Calculated properties

Rh2PtCuAl4 (R-3m) was studied in r2SCAN, where its E_f equals -0.89 eV atom⁻¹.

InBiS3 (Cmc21) was studied in r²SCAN+D3(BJ) (remark: without LO-TO splitting), where its top zone-centre optical mode equals 298 cm-1.

Within SevenNet-0 (machine-learned potential), RhIn2 (I4/mcm) is found to have an incompressibility of 98 GPa.

Ta3Nb3As3Sb2P (C2) (at 2 GPa) was studied in HISS, where its volume equals 17.8 Å³ per atom.

Within r²SCAN+D3(BJ)-ATM, BaHSBr (P63mc) is found to have a volume of 29.3 Å³ per atom.

MgPb4S5 (Immm) was studied in r2SCAN, where its volume equals 25.0 Å³ per atom.

MoW2Ru9 (P-3m1) was studied in SCAN, where its density of states N(E) averaged over approximately E_F ± 0.4 eV equals 0.852 states/eV per atom.

ordered Zr2Si0.75Ge0.25 (P422) was studied in HSE06, where its E_f equals -0.87 eV atom⁻¹.